DFT results

Ti4SbN2S [P-6m2, hexagonal], neutral N vacancy, simulation box of 32 atoms by vdW-DF3-opt1 => near-Fermi-level density of states (DOS, window half-width ≈ 0.4 eV) 0.595 states/eV per atom
CaLaCo4 [F-43m], Sr substituting for Ca, 1 in 4 by DFT-r2SCAN => near-Fermi-level density of states (DOS, window half-width ≈ 0.4 eV) 0.971 states/eV per atom, spin polarization near EF -62.93 %, net magnetic moment of the simulation cell (spin only) 18.04 Bohr magnetons, highest spin moment of any atom 1.536 Bohr magnetons
Y2Nb16C9 [C2/m, monoclinic], closely spaced impurity pair by DFT-PBEsol => near-Fermi-level density of states (DOS, window half-width ≈ 0.4 eV) 0.574 states/eV per atom, pair interaction energy E_int (negative values indicate attraction) -0.155 eV
Ti5Al2C3 [R-3m, rhombohedral], Sn incorporated on the Ti sublattice (site 3 of 3), 1 in every 20 substituted by r²SCAN+SOC => near-Fermi-level density of states (DOS, window half-width ≈ 0.4 eV) 0.330 states/eV per atom
Pd2Au [I4/mmm, tetragonal] by DFT (LDA) => near-Fermi-level density of states (DOS, window half-width ≈ 0.4 eV) 1.284 states/eV per atom
Ba3Zr2TaO9 [P-3m1], Hf substituting for Zr, 1 in 4 by DFT-r2SCAN => near-Fermi-level density of states (DOS, window half-width ≈ 0.4 eV) 0.189 states/eV per atom
Zr3Zn3N [Fd-3m, cubic], Al incorporated on the Zn sublattice (12-fold site), 1 in every 12 substituted by r²SCAN+rVV10 => near-Fermi-level density of states (DOS, window half-width ≈ 0.4 eV) 0.588 states/eV per atom
Mg3Au2Zn4 [C2/m] by r²SCAN+SOC => near-Fermi-level density of states (DOS, window half-width ≈ 0.4 eV) 0.298 states/eV per atom